Calculations on the gas-phase dissociative ionization e⁻ + SbCl2(OSiMe3) → SbCl2⁺ + OSiMe3 + 2 e⁻ with CCSD(T)//ωB97X-D3(BJ) (remark: not checked against measurements) yield a minimum energy thermochemically required for the reaction at 0 K of 12.29 eV.
Calculations on the gas-phase dissociative ionization e⁻ + Y(NMe2)3 → Y(NMe2)2 + NMe2⁺ (rearranged) + 2 e⁻ with ωB97M-V//ωB97X-D3(BJ) (remark: not checked against measurements) yield a minimum energy thermochemically required for the reaction at 0 K of 9.33 eV.
With CCSD(T)//ωB97X-D3(BJ), we obtain for the gas-phase electron-impact dissociative ionization (SiCl3)2O + e⁻ → Cl⁺ + SiCl3OSiCl2 + 2e⁻ (parent molecule: hexachlorodisiloxane) (remark: not checked against measurements) a minimum energy thermochemically required for the reaction at 0 K of 17.72 eV.
Calculations on the gas-phase dissociative ionization e⁻ + YCl2(SMe) → YCl2 + SMe⁺ (rearranged) + 2 e⁻ with ωB97M-V//ωB97X-D3(BJ) (remark: not checked against measurements) yield a minimum energy thermochemically required for the reaction at 0 K of 11.63 eV.